formula, symmetry, case, functional, result
orthorhombic ordered Ta0.5Nb0.5W0.5Mo0.5, "Cmm2, no. 35", "Ta_W^0, 36-atom cell, μi = μi(pure element)", PET-OMat-S (machine-learned potential), formation energy 0.02 eV
monoclinic Ba2LaTi3O9, "P2/m, no. 10", -, PBEsol+DMFT, largest lasting magnetic moment of any d shell in the paramagnetic regime 0.174 Bohr magnetons; largest instantaneous d-shell moment m_inst 1.241 Bohr magnetons